Calculated properties

We ran rev-vdW-DF2 on nitrogen adatom on the clean TaC (100) surface (surface coverage 0.78 /nm²) (remark: the same calculation in r2SCAN+rVV10 missed its lab check) and found that its energy of adsorption, negative when adsorption is favorable is -5.46 eV and its adsorption energy referenced to half a gas-phase N2 molecule is -0.30 eV. When Al(CH3CH(CH2)CH3)3 adsorbed on Al-terminated RuAl(100) precovered with 1.9 acac per nm² (1.61 nm² cell, acac: acetylacetonate) is calculated with r2SCAN+rVV10//rev-vdW-DF2 (remark: the same calculation in rev-vdW-DF2 missed its lab check on clean surfaces), the Ead (negative = bound) is -1.74 eV. We ran RPBE-D3//r2SCAN+rVV10 on NH2 on the fully C–H terminated 4H-SiC(000-1) surface (molecular adsorption, coverage 1.02 nm⁻²) (remark: not checked against measurements; at best metastable, as a reacted form is lower in r2SCAN+rVV10; a bond of the surface opens) and found that its energy of adsorption, negative when adsorption is favorable is -0.48 eV. We ran rev-vdW-DF2 on CH3 adsorbed on Rh(211) precovered with 1.7 hfac per nm² (1.78 nm² cell, hfac: hexafluoroacetylacetonate) (remark: this method missed its lab check on clean surfaces; the layer has a lower arrangement that the search missed; the search may have missed a lower arrangement of the layer) and found that its Ead (negative = bound) is -2.49 eV. We ran rev-vdW-DF2 on SiH4 on Si-terminated CoSi2(111) with 0.7 iPr-DAD nm⁻² preadsorbed (1.49 nm² cell, iPr-dad: 1,4-diisopropyl-1,4-diazabutadiene) (remark: this method missed its lab check on clean surfaces) and found that its Ead (negative = bound) is -0.27 eV. We ran rev-vdW-DF2 on BH3 adsorbed on Ru(10-15) precovered with 2.4 Me-amd per nm² (1.69 nm² cell, Me-amd: N,N'-dimethylacetamidinate) (remark: this method missed its lab check on clean surfaces) and found that its Ead (negative = bound) is -2.68 eV. When BCl3/Au(111), clean surface (molecular adsorption, coverage 0.86 nm⁻²) is calculated with vdW-DF2 (remark: the same calculation in r2SCAN+rVV10 missed its lab check; the real surface's reconstruction is left out), the energy of adsorption, negative when adsorption is favorable is -0.36 eV. When Si2Cl6* on Si-terminated TaSi2(10-12) precovered by CH3O* at 6.5 nm⁻² (cell cross-section 1.53 nm^2) is calculated with optB88-vdW//rev-vdW-DF2 (remark: the same calculation in rev-vdW-DF2 missed its lab check on clean surfaces), the Ead (negative = bound) is -0.58 eV and the adsorption energy relative to that on the clean surface (positive = destabilized) is 0.09 eV. When Al(MeCp)Cl2 adsorbed on Al-terminated D023-ZrAl3(110) is calculated with rev-vdW-DF2 (remark: this method missed its lab check), the Ead (negative = bound) is -2.39 eV and the E_f (vs. Al(s), CH4(g), HCl(g), H2(g)) is 1.71 eV. We ran RPBE-D3//r2SCAN+rVV10 on aniline adsorbed on Ge(110), with one H on each top Ge atom (coverage 0.74 per nm², intact) (remark: not checked against measurements) and found that its energy of adsorption, negative when adsorption is favorable is -0.48 eV. We ran RPBE//rev-vdW-DF2 on adsorbed MoO2Cl2 on Mo(321) with preadsorbed Al at 5.4 atoms/nm² (cell cross-section 1.11 nm^2) (remark: the same calculation in rev-vdW-DF2 missed its lab check on clean surfaces; it may split as it lands) and found that its Ead (negative = bound) is -3.13 eV. When (CH3)2NNH2 on the (111) surface of iridium precovered with 2.9 PF3 species per nm² (cell cross-section 1.03 nm^2) is calculated with rev-vdW-DF2 (remark: this method missed its lab check on clean surfaces), the Ead (negative = bound) is -1.98 eV and the adsorption energy relative to that on the clean surface (positive = destabilized) is -0.13 eV.